When gaseous CCl⁻ (anion of: chloromethylidyne radical) is calculated with ωB97M-V//ωB97X-D3(BJ), the lowest-energy spin multiplicity is 3.